Calculations on COOH* dissociation to CO₂* + H* at the (111) surface of molybdenum with harmonic transition-state theory on optB88-vdW//rev-vdW-DF2 (remark: the same calculation in rev-vdW-DF2 missed its lab check on barriers) yield a log10(k_f/s⁻¹) at 200 °C of 9.0, a log10(k_f/s⁻¹) at 300 °C of 9.7, a log10(k_f/s⁻¹) at 400 °C of 10.2 and a log10 of the backward rate constant in site⁻¹ s⁻¹ at 300 °C and unit coverages of -0.9.

Calculations on the reaction Ru(acac)3* → Ru(acac)2* + acac* on Ru(0001) precovered with 7.5 H per nm² (1.59 nm² cell, acac: acetylacetonate) with harmonic transition-state theory on r2SCAN+rVV10//rev-vdW-DF2 (remark: the same calculation in rev-vdW-DF2 missed its lab check on clean surfaces' barriers; DFT didn't follow the whole path; may be too fast, as any rise to the separated fragments isn't counted) yield a log10(k_f/s⁻¹) at 200 °C of 9.4, a log10(k_f/s⁻¹) at 300 °C of 10.0 and a log10(k_f/s⁻¹) at 400 °C of 10.4.